Calculated properties

| Formula | Symmetry | Theory | Average volume per atom [Å3/atom] |
|---|---|---|---|
| Gd2LuGaO6 | Cmc21 | r2SCAN | 13.4 |